Crystal  Case  Method  min. d(Cl···Cl) between adsorbate and surface [Å]
Cl-terminated Si(100)-(2×1), one Cl per surface dimer atom  SiHCl3 adsorbed, cell footprint 1.18 nm²  r2SCAN+rVV10  3.56